Calculations on CuNbO3 (space group No. 14) with r²SCAN yield an electron effective mass m* of 1.20 m_0.
With r²SCAN+rVV10, we obtain for C28H24O4 (space group P-1) an electron effective mass m* of 6.70 m_0.
Calculations on Tl2VTe3O12 (space group R-3m) with r²SCAN yield an electron effective mass m* of 1.50 m_0.
With r²SCAN, we obtain for LiScC (space group No. 216) an electron effective mass m* of 0.87 m_0.
With r²SCAN, we obtain for Sr2Ti6O11N2 (space group No. 8) an electron effective mass m* of 2.20 m_0.
Calculations on Ag5Cl2F3 (space group C2/m) with r²SCAN yield an electron effective mass m* of 0.35 m_0.
With r²SCAN+rVV10, we obtain for WO2IBr (space group Cc) an electron effective mass m* of 0.45 m_0.
With r²SCAN, we obtain for Y2CuAuO4 (space group No. 187) an electron effective mass m* of 0.61 m_0.
Calculations on SrZnSb (space group No. 12) with r²SCAN+rVV10 yield an electron effective mass m* of 0.40 m_0.
Calculations on Fe2ScSnO6 (space group No. 1) with r²SCAN+U yield an electron effective mass m* of 3.20 m_0.
Calculations on ZnMo2O7 (space group P21) with r²SCAN yield an electron effective mass m* of 11.00 m_0.
Calculations on AlPTe4 (space group No. 112) with r²SCAN+rVV10 yield an electron effective mass m* of 0.50 m_0.
Calculations on C3H10CdCl2O2S (space group No. 33) with r²SCAN+rVV10 yield an electron effective mass m* of 1.10 m_0.
With r²SCAN, we obtain for La2O2(O2) (space group No. 71) an electron effective mass m* of 1.80 m_0.
With r²SCAN+U, we obtain for CuMg14NiO16 (space group Pmmm) an electron effective mass m* of 2.90 m_0.
With r²SCAN+rVV10, we obtain for CsTaCl6 (space group C2/c) an electron effective mass m* of 4.40 m_0.
Calculations on ordered GeBr1.5Cl0.5 (space group No. 12) with r²SCAN+rVV10 yield an electron effective mass m* of 0.48 m_0.
With r²SCAN+rVV10, we obtain for Rb2Hg2PdCl8 (space group No. 12) an electron effective mass m* of 2.60 m_0.
Calculations on Na2PbHf3O8 (space group No. 160) with r²SCAN yield an electron effective mass m* of 1.80 m_0.
With r²SCAN, we obtain for AgCdInF6 (space group No. 102) an electron effective mass m* of 0.47 m_0.
Calculations on Rb3LiCo2Br8 (space group No. 164) with r²SCAN+U+rVV10 yield an electron effective mass m* of 29.00 m_0.
With r²SCAN+rVV10, we obtain for C8H10O4 (space group P-1) an electron effective mass m* of 1.60 m_0.
With r²SCAN, we obtain for CsPtIO6 (space group No. 149) an electron effective mass m* of 1.90 m_0.
With r²SCAN+rVV10, we obtain for NiS6F2 (space group No. 12) an electron effective mass m* of 5.30 m_0.